low-cristobalite SiO₂(101) (single-silanol coverage: 4.9 nm⁻²), band of the O-H stretch of weakly hydrogen-bonded OH bonded to Si (the higher in wavenumber of 2 such; 2 modes per cell) at the reacting site before the step Hf-O-H* + HfCl4 → Hf-O-HfCl3* + HCl (earlier: HfCl4 binds at O-H and loses Cl as HCl, then H2O replaces the grafted group's Cl with OH, releasing HCl (three times)), 1.6 nm² supercell / GGA-PBEsol (remark: such values missed their lab check in r2SCAN+rVV10) / intensity-weighted centroid of the harmonic frequencies: 3605 cm^-1